1. InAlN2 in P3m1, No. 156, Si(Al) center, 1 of 9 replaced: PET-OMat-S (machine-learned potential) substitution energy E_sub 1.11 eV
2. rock-salt HfN in Fm-3m, neutral N vacancy, 32-atom cell, N-rich: PET-MAD-S 1.6 (machine-learned potential) E_f 3.25 eV
3. NbMoSSe3 in P3m1, No. 156, Mo(Nb)[0] center, vs. pure elements, 24 atoms/cell: rev-vdW-DF2 E_f 0.46 eV
4. L21 NbNi2Al, Zr(Nb) center, 1 of 8 replaced: DFT (PBEsol) electronic density of states near the Fermi level (within about 0.4 eV) 0.699 states/eV per atom